First-principles data

HSE06 run on η-Mn3N2 (space group I4/mmm), (110) surface, 4.0 Å film (remark: not the ground state) finished: calculated band gap = 0.00 eV
HSE06 run on Hf₂S₃ (112̄0) surface (space group R3̄, No. 148), 9.1 Å film finished: calculated band gap = 0.00 eV
HISS run on Ag₈Sn (001) surface (space group I4/mmm, No. 139), 8.1 Å film finished: calculated band gap = 0.00 eV
PBEsol run on CdI2-type SiS₂ finished: calculated band gap = 1.30 eV